[DD-PBE0 on HSE06 geometries] zinc-blende GaAs (space group F-43m), Ir on Ga's site, charge 0, spin 1, about Cs symmetry, nucleus: Ga with 4 As at 2.45 to 2.49 Å, 3.99 Å from the atom with the most spin, mean of 2 alike (remark: the ground state is unsure; the isotropic part lacks core polarization): isotropic ⁶⁹Ga hyperfine coupling a = 39.1 MHz, axial ⁶⁹Ga hyperfine coupling b (A∥ = a + 2b) = 2.07 MHz